First-principles data

## VSnS$_4$ (P2/m)
DFT-LDA results
remark: not the ground state
density of states N(E) averaged over approximately E$_F$ ± 0.4 eV: 0.552 states/eV per atom
largest atomic spin magnetic moment: 0.575 μB

## In$_2$NAs (Cm)
r2SCAN+rVV10 results
density of states N(E) averaged over approximately E$_F$ ± 0.4 eV: 0.089 states/eV per atom

## ordered ZnGa$_{1.75}$Al$_{0.25}$ (Amm2)
GGA-PBEsol results
density of states N(E) averaged over approximately E$_F$ ± 0.4 eV: 0.323 states/eV per atom

## ZnMnTe2 (Pmmm), +1.5% biaxial strain in the (010) plane
optB88-vdW results
density of states N(E) averaged over approximately E$_F$ ± 0.4 eV: 0.248 states/eV per atom
largest atomic spin magnetic moment: 4.164 μB
strain energy: 3.598 meV atom⁻¹
mean in-plane stress σ$_∥$ (positive = tensile): 1.450 GPa

## Sn3Si3C4Ge2 (P3m1)
rev-vdW-DF2 results
density of states N(E) averaged over approximately E$_F$ ± 0.4 eV: 0.138 states/eV per atom

## hexagonal Laves phase HfFe$_2$, +2.25% uniaxial strain along [0001]
GGA-PBE results
remark: doubtful
density of states N(E) averaged over approximately E$_F$ ± 0.4 eV: 0.871 states/eV per atom

## Ta$_3$V$_7$Ge$_6$ (P$\bar{6}$2m), +1.5% biaxial strain in the (10-10) plane
GGA-PBEsol results
density of states N(E) averaged over approximately E$_F$ ± 0.4 eV: 0.744 states/eV per atom
strain energy: 7.278 meV atom⁻¹
mean in-plane stress σ$_∥$ (positive = tensile): 5.421 GPa

## Co3Al (P-3m1), -3% uniaxial strain along [11-20]
rev-vdW-DF2 results
density of states N(E) averaged over approximately E$_F$ ± 0.4 eV: 1.036 states/eV per atom
largest atomic spin magnetic moment: 1.629 μB